First-principles data

- Ti2Nb7WSe14S2 (space group P-6m2): r²SCAN+rVV10 mass per unit volume 6.55 g cm⁻³, E_hull (compound itself excluded from the hull) 21 meV/atom, cohesive energy (E_coh) 5.34 eV atom⁻¹, Fermi-level density of states 0.25 per eV per atom
- hexagonal LaThCo2Ni8 (space group #191): PBEsol mass per unit volume 9.80 g cm⁻³, Fermi-level density of states 0.93 per eV per atom